Calculated properties

1. CF₃C(O)₂CC(CF₃)O(a) → CF₃C(O)CC(CF₃)O(a) + O(a) on the Ir(100) facet: rev-vdW-DF2 (remark: this method missed its lab check) forward activation barrier from the adsorbed reactant 0.26 eV
2. reaction Al(EtCp)* → Al* + (EtCp)* on Al-terminated NiAl(100): rev-vdW-DF2 (remark: this method missed its lab check; an adsorbate's ring lies on the surface, and has nearly left its metal; the barrier may be far too high, as the path may not begin at the reactant's lowest pose) forward activation barrier from the adsorbed reactant 0.51 eV
3. dissociation of adsorbed SiH₂Cl₂ into adsorbed SiHCl₂ and H on F-covered, Si-terminated tetragonal WSi₂(112) (14.5 F nm⁻²), 1.24 nm² cell: r²SCAN+rVV10//rev-vdW-DF2 (remark: the same calculation in rev-vdW-DF2 missed its lab check on clean surfaces' barriers; the surface itself rearranges; the layer rearranges into a lower form than its reference; the layer has a lower arrangement that the search missed; counts from the reactant's rearranged layer; may include a further rebuilding of the surface) forward activation barrier from the adsorbed reactant 1.02 eV
4. CH₃CH₂CH₃* → CH₃CHCH₃* + H* on the Al-terminated Ni₂Al₃(10-11) surface: optB88-vdW//rev-vdW-DF2 (remark: the same calculation in rev-vdW-DF2 missed its lab check) forward activation barrier from the adsorbed reactant 1.08 eV, transition-state level on the energy profile, with the gas-phase reactant as zero 0.71 eV
5. dissociation of adsorbed SiH₄ into adsorbed SiH₃ and H on Cl-covered, Si-terminated tetragonal MoSi₂(112) (4.8 Cl nm⁻²), 1.24 nm² cell: RPBE//rev-vdW-DF2 (remark: the saddle has no imaginary mode on a rigid slab; the reactant is unbound in this method, so this means little) forward activation barrier from the adsorbed reactant 0.69 eV
6. O₂ dissociation (O₂* → 2 O*) on Rh(211) with 1.7 preadsorbed acac ligands per nm², 1.78 nm² cell, acac: acetylacetonate: RPBE//rev-vdW-DF2 (remark: an adsorbed state may be short-lived) forward activation barrier from the adsorbed reactant 0.17 eV
7. reaction Ru(CH2CHCH2)2(cod)* → Ru(CH2CHCH2)(cod)* + CH2CHCH2* on Ru(0001) precovered with 7.5 CO per nm², 1.59 nm² cell, cod: 1,5-cyclooctadiene: RPBE//rev-vdW-DF2 (remark: the barrier may be too high, as the path starts above the reactants' lowest state; the saddle has no imaginary mode on a rigid slab; a lower path may have been missed; the saddle is mainly another motion than the bond's breaking; the reactant is unbound in this method, so this means little; the top lies below the separated reactants or products) forward activation barrier from the adsorbed reactant -0.01 eV
8. reaction Si2H6* → 2 SiH3* on Si-terminated C54-TiSi2(111) precovered with 15.4 F per nm², 1.36 nm² cell: r²SCAN+rVV10//rev-vdW-DF2 (remark: the same calculation in rev-vdW-DF2 missed its lab check on clean surfaces' barriers; the surface itself rearranges; the layer rearranges into a lower form than its reference; it may split as it lands; the layer has a lower arrangement that the search missed; counts from the reactant's rearranged layer; the top may be too high, as its layer is in a higher form than the reactant's; may include a further rebuilding of the surface; only an estimate, as no saddle converged) forward activation barrier from the adsorbed reactant 3.11 eV